Task: estimate the PBE result for YAgF4 in R-3m.
Answer: cell parameter a 3.970 Å and c lattice constant 20.11 Å